Calculated properties

Q: What does PET-OMAD-S (machine-learned potential) give for YGa2AlAs4 (I-42m)?
A: The elastic constant C44 is 15.07 GPa, the Poisson's ratio (Hill average) is 0.385, the longitudinal speed of sound in a polycrystal is 4.203 km/s, the transverse speed of sound in a polycrystal is 1.816 km/s and the elastic Debye temperature is 208.1 K.